(10-10)-oriented Ag2RhMg3 surface (No. 164), 11.8 Å film
functional: HSE06
calculated band gap: 0.00 eV

PdNb (No. 123)
functional: LDA
calculated band gap: 0.00 eV

Al2Y4La (No. 166)
functional: HSE06
calculated band gap: 0.00 eV

Li2Sc2Ti3RuO12 (P1)
functional: HSE06
calculated band gap: 1.73 eV

(010)-oriented InSc2N3 surface (No. 15), 14.4 Å film
functional: r²SCAN+rVV10
calculated band gap: 0.72 eV

Rh4FeSi2 (No. 166)
functional: HSE06
calculated band gap: 0.00 eV

(100)-oriented TaBa2S2Se2 surface (No. 139), 11.9 Å film
functional: rev-vdW-DF2
calculated band gap: 0.00 eV

(100)-oriented SnZnPdIr surface (No. 119), 8.3 Å film
functional: r²SCAN+SOC
calculated band gap: 0.00 eV